r2SCAN+rVV10 run on scandium trialuminide (100) (Pm-3m) on a lead bromide (001) (Pnma) substrate (remark: this method failed a lab check: work of separation) finished: work of interfacial separation = 0.77 J m⁻²